Computed values

formula & case & functional & remark & result \\
\hline
InGaZnO$_4$ (amorphous) & In atom (bonded to 5 O and 1 H; to 6 O without the defect; 2.16 Å from the defect) at an O vacancy holding one H (charge +1; as H on metal; the missing O was bonded to 1 In, 1 Ga and 1 Zn; nearest metals Zn at 1.9 Å, Ga at 2.0 Å, In at 2.2 Å, Ga at 2.6 Å and Ga at 2.9 Å) & HSE06 on r2SCAN geometries & such values missed their lab check, which had only other elements; a learned potential made the glass & C_Q (e²qQ/h) of ¹¹⁵In 317 MHz \\
β-Ga$_2$O$_3$ film (C2/m phase, ($\bar{2}$01) orientation, free-standing, 6 cation layers) & 2 HF adsorbed per side per 45 Å², (2×1) surface unit cell, indices of the 12.2 × 3.0 × 5.8 Å bulk cell & r2SCAN+rVV10 & not checked against measurements & mean Bader charge of the cations in cation layer 1, counted inward from the surface and averaged over the two faces 1.99 e; mean Bader charge of the cations in cation layer 2, counted inward from the surface and averaged over the two faces 1.96 e; mean Bader charge of the cations in cation layer 3, counted inward from the surface and averaged over the two faces 1.95 e \\